| Crystal | Case | Functional | Remark | Change in n-type Schottky barrier height, ΔSBH_n (positive with rising EWF) [eV] |
|---|---|---|---|---|
| extra N atom at an interstitial site in an amorphous HfO2 stack between TiN(111) electrodes, O-enriched by 5.2 per nm² | interface 1, 1.6 Å from the electrode's surface plane, 8.6×10¹³ /cm² | PBEsol | one site in one model; the defect moves or rebonds away from this site; includes a wider rearrangement of the stack; the oxide holds a little charge at the Fermi level; only its sign was checked against measurements | -0.07 |